UCuBi2 (space group #129), (100)-oriented surface, 4.5 Å film by GGA-PBEsol (remark: not the ground state) → density of states within about 0.2 eV of the Fermi level 1.764 states/eV per atom, spin polarisation near the Fermi level 86.09 %, largest spin moment on one atom 2.359 μB
CaScBi2 (space group R-3m) by r2SCAN+rVV10+SOC → density of states within about 0.4 eV of the Fermi level 0.492 states/eV per atom
W2BC2 (space group Imm2) by RPA@r2SCAN → formation energy 0.5 eV/atom
Rb2HOBr (space group #11), (010)-oriented surface, 8.8 Å film by PET-OMat-S (machine-learned potential) → surface energy 0.2 J/m2
YCuSb2 (space group P4/nmm), (100) surface, 6.4 Å film by rev-vdW-DF2 (remark: doubtful: it includes the strain energy of another functional's geometry) → surface energy 1.1 J/m2
Mn2Pt6Ni (space group #69) by GGA-PBEsol (remark: not the ground state) → lattice constant a 3.862 Å, lattice constant b 11.27 Å, lattice constant c 11.58 Å, density 17.65 g/cm³, mean distance to the nearest neighbour 2.604 Å, shortest distance between two atoms 2.583 Å
Hf2Ti2S5Se3 (space group #6), Cl-on-Se substitution (Cl_Se) (site 1 of 3), 1 in 6 by r2SCAN+D3(BJ) → lattice constant a 6.169 Å, lattice constant b 3.558 Å, lattice constant c 11.88 Å, mean distance from the doped site to its 3 nearest neighbours 2.618 Å, change in volume per atom -0.493 %
ScZrSnC (space group #186), (11-20)-oriented surface, 6.7 Å film by HSE06 → density of states within about 0.2 eV of the Fermi level 0.498 states/eV per atom